| formula | system | functional | remark | result |
|---|---|---|---|---|
| β-phase Si$_3$N$_4$(0001) with mixed surface termination, 6.0 NH$_2$ plus 6.0 NH per nm² | etch step (*N)2(*NH)SiF + H2O(g) → (*N)(*NH)SiF(OH) + *NH (H2O breaking the Si-N back bond (to *N)), 1.50 nm² slab cell | rev-vdW-DF2//r2SCAN+rVV10 | r2SCAN+rVV10 missed its lab check on barriers; a lower path may exist | energy barrier from the adsorbed state 2.45 eV; E$_{TS}$ − E$_{separated}$ reactants 2.05 eV; activation energy of the reverse reaction 1.65 eV |
| α-cristobalite SiO$_2$(101) with 4.9 × 10¹⁴ F atoms per cm² | etch step (*O)SiF3 + *Si-F → *O-*Si + SiF4(g) (SiF4 leaving, with a neighbour's F; once the site has reacted with 2 HF), 1.63 nm² slab cell | HSE06-D3(BJ)//r2SCAN+rVV10 | r2SCAN+rVV10 missed its lab check on barriers; a lower path may exist | E$_a$ 3.03 eV; E$_a$,rev (from the adsorbed products) 0.42 eV |
| Cl-terminated Si(001)-(2×1) | reaction P(SiH3)3(g) + Cl* → P(SiH3)2* + SiH3Cl(g) (exchange with a surface group; the two bonds swap partners) at a surface Ge atom next to Si, in-plane supercell area 2.36 nm² | rev-vdW-DF2//r2SCAN+rVV10 | not checked against measurements | energy barrier measured from the adsorbed state 0.93 eV; E$_{TS}$ − E(separated reactants) 0.61 eV; activation energy of the reverse reaction starting from the adsorbed products 0.56 eV |
| clean Si(001) 2×1 | reaction AsH3(g) → AsH2* + H* (dissociative adsorption) at the two atoms of one dimer (bare Si and bare Si), in-plane supercell area 2.36 nm² | r2SCAN+rVV10 | this method missed its lab check on barriers | energy barrier measured from the adsorbed state 0.58 eV; E$_{TS}$ − E(separated reactants) -0.43 eV; activation energy of the reverse reaction 2.10 eV |
| fluorinated monoclinic HfO2(-111), with 18.3 F per nm² | ligand transfer F* + AlCl(CH3)2 → Cl* + AlF(CH3)2, which hands Cl to a top Hf atom (originally bonded to 5 F and 3 O; already with 2 Cl in place of as many F; already 2.8 Å from its original site), 1.31 nm² cell | r2SCAN+rVV10 | this method missed its lab check on barriers; no saddle was found; the barrier from the intact adsorbed state is unknown; the starting surface has a lower form; the surface is metastable, as it has a lower form | activation energy referenced to the starting configuration of the path 0.00 eV; overall activation barrier including product desorption (maximum energy increase from any state to a subsequent one) 1.69 eV |
| porous OSG (SiCOH) with CH3/Si = 2/3 (Si$_{27}$C$_{18}$O$_{45}$H$_{54}$ cell) | reaction Si-CH3 + H2 → Si-H + CH4 of one molecule with one Si-CH3 bond, for the bond with the lowest-energy transition state found | r2SCAN+rVV10 | barely checked against measurements; the glass is a bond-switching model; probably about 0.2 eV too low, to judge by coupled cluster on molecules | activation energy E$_a$ from the lowest-energy pre-reaction state at the bond 2.96 eV |
| bare Mo(110) slab | reaction ZnEt2 → ZnEt* + Et* (ZnEt2 = diethylzinc), in-plane cell area 1.12 nm² | rev-vdW-DF2//r2SCAN+rVV10 | r2SCAN+rVV10 missed its lab check on barriers; the saddle may be that of another motion | reaction barrier from the adsorbed state 0.02 eV; energy of the transition state with respect to the separated reactants -1.66 eV |
| amorphous Ta$_2$O$_5$ surface with an OH density of 4.7 nm⁻² | reaction C5H7O2* + H* → Hacac at a full inhibitor layer of acetylacetone (enol) (bound by Hacac + OH* → C5H7O2* + H2O; 3.1 per nm²), in-plane cell area 1.27 nm² | HSE06-D3(BJ)//r2SCAN+rVV10 | r2SCAN+rVV10 missed its lab check on layers' densities and losses; a higher saddle may lie on the way; one patch of a glass that a learned potential made; other bonds change too; the slab has a lower form | E$_a$ 1.16 eV |
| amorphous Al2O3 with 7.2 OH per nm² | reaction C10H23OSi* + H* → C10H24OSi at a full inhibitor layer of (dimethylamino)dimethyl(octyl)silane (bound by SiMe2(nOct)(NMe2) + H* → SiC10H23* + C2H7N; 2.7 per nm²), 1.11 nm² cell | HSE06-D3(BJ)//r2SCAN+rVV10 | r2SCAN+rVV10 missed its lab check on layers' densities and losses; crowded by its periodic images; one patch of a glass that a learned potential made; the slab has a lower form | E$_a$ 0.40 eV |
| H-terminated AlN(000$\bar{1}$) | reaction In(CH3)3(g) + H* → In(CH3)2* + CH4(g) (exchange with a surface group; the molecule's C atom bonds to the surface group's H atom, and the rest of the molecule stays on the surface) at a surface N atom, 0.75 ML H coverage, 1.00 nm² surface cell | r2SCAN+rVV10 | not checked against measurements | energy barrier measured from the adsorbed state 1.33 eV; E$_{TS}$ − E(separated reactants) -0.43 eV; activation energy of the reverse reaction starting from the adsorbed products 1.10 eV |
| H/4H-SiC(0001) (one H on every first-layer Si) | reaction Si-H* + MoOCl4 → Si-(MoOCl4·H)*, in-plane cell area 0.98 nm² | r2SCAN+rVV10 | this method missed its lab check on barriers; an electron probably moves on adsorption; on the hexagonally stacked one of this polytype's two terraces | reaction barrier from the adsorbed state 1.62 eV |